{"formula": "Pd3Co", "sg": "P4/mmm", "case": "(001) plane strained biaxially by +2%, remaining dimensions unchanged", "xc": "SOGGA", "minimum optical phonon frequency ω_min at the Γ point (imaginary modes negative) [cm-1]": 111.8}
{"formula": "Cd2Au2YMg", "sg": "P-3m1", "xc": "HSE12", "minimum optical phonon frequency ω_min at the Γ point (imaginary modes negative) [cm-1]": 50.32}